DFT results

Crystal, System, Theory, Remark, Quadrupole coupling C_Q of ¹⁷O [MHz]
"a-InGaZnO₄ (low density, 5.24 g/cc)", "O atom (bonded to 1 In and 2 Ga at 1.85 to 2.20 Å), defect-free, melt-quenched sample 1", LAK on r²SCAN geometries, such values missed their lab check; a learned potential made the glass, 5.10